- AlMg2CaSrLiN4 (C2/m, No. 12): HSE06 calculated lowest direct bandgap 2.73 eV, bandgap calculated with spin–orbit coupling (SOC) 2.73 eV
- PdTa2C (P-3m1, No. 164): r2SCAN bulk modulus B_0 225 GPa
- BiLaOSe2 (P4/nmm, No. 129): vdW-DF-cx cell volume per atom 24.6 Å³/atom
- Ge2Ru3O10 (P-421m): r2SCAN maximum local magnetic moment 0.91 Bohr magnetons, saturation magnetization 0.00 T
- Ti2FeCo3 (R-3m): r2SCAN average formation energy E_f for a vacancy set 2.07 eV
- NbPtSn (F-43m): r2SCAN shear modulus 45 GPa, Young modulus 124 GPa
- LiBiS2 (R-3m): a fit to the RPA's screening (on r2SCAN's bands) range-separation parameter 1.22 Å⁻¹
- TiAl (R-3m): r2SCAN (remark: the magnetic order is undecided) total magnetic moment per atom 0.00 μ_B/atom
- Zr2Ta2W3O2 (I4/mmm): r2SCAN+rVV10 density 14.22 g/cc, signed distance to the hull of all other phases (positive above) 173 meV atom⁻¹, atomization energy per atom 7.83 eV atom⁻¹, Fermi-level density of states 0.53 per eV per atom
- Cu2LaSi(10-13) slab (P63/mmc, No. 194): r2SCAN WF 3.48 eV
- Be2Sr3O3Te2 (R32, No. 155): HSE06 calculated lowest direct bandgap 3.62 eV, bandgap calculated with spin–orbit coupling (SOC) 3.04 eV, density 4.27 g/cc, signed distance to the hull of all other phases (positive above) 5 meV atom⁻¹
- Pt3IrSi2 (I-42d, No. 122): r2SCAN density 15.26 g/cc, signed distance to the hull of all other phases (positive above) -37 meV atom⁻¹, atomization energy per atom 6.37 eV atom⁻¹, Fermi-level density of states 0.15 per eV per atom
- Al15YN16 (P-42m, No. 111): r2SCAN cell volume per atom 10.8 Å³/atom
- Hg3Mg3Li2SiS9 (Cm, No. 8): r2SCAN+rVV10 cell volume per atom 22.3 Å³/atom
- Cd2BeTe2I2 (C2): r2SCAN+rVV10 formation enthalpy -0.49 eV atom⁻¹
- GaIn4Pt3Cs (P6/mmm, No. 191): r2SCAN+rVV10 formation enthalpy -0.42 eV atom⁻¹
- Ca4Fe14O25 (R32): r2SCAN+U cell volume per atom 11.5 Å³/atom
- Fe2TcIn (I4/mmm): r2SCAN bulk modulus B_0 147 GPa
- Ag23S8Br8Cl (Pm, No. 6): r2SCANh calculated band gap 1.69 eV
- MgGeTa2Mo2O12 (Cmmm, No. 65): HSE06 calculated band gap 1.50 eV
- KRh2As2 (I4/mmm): r2SCAN total magnetic moment per atom 0.00 μ_B/atom
- Ta2Si3As (Cmcm): r2SCAN total magnetic moment per atom 0.00 μ_B/atom
- BiGeSbO6 (P312, No. 149): r2SCAN density 7.23 g/cc, atomization energy per atom 4.47 eV atom⁻¹
- Mo3Sb2O14 (P-1, No. 2): r2SCAN density 4.70 g/cc, signed distance to the hull of all other phases (positive above) 40 meV atom⁻¹, atomization energy per atom 5.04 eV atom⁻¹